Calculated properties

Formula, Case, Theory, Remark, In 1s BE shift (initial state only) vs. mean In BE of the defect-free film [eV], "In 1s BE shift (initial state only, same atom, defective minus pristine) [eV]"
InGaZnO4 in the amorphous phase, "In atom (bonded to 6 O; to 5 O without the defect; 3.87 Å from the defect) at an O vacancy (charge +2; the missing O was bonded to 1 In, 2 Ga and 1 Zn; nearest metals In at 2.3 Å, Zn at 2.3 Å, Ga at 2.4 Å, Ga at 2.7 Å and Ga at 2.9 Å)", r2SCAN, "not checked against measurements; a learned potential made the glass; includes a lasting rearrangement of the glass; without the cell's charged background, about 0.2 eV higher per unit of positive charge; with the core hole its sign may differ", -0.45, -0.06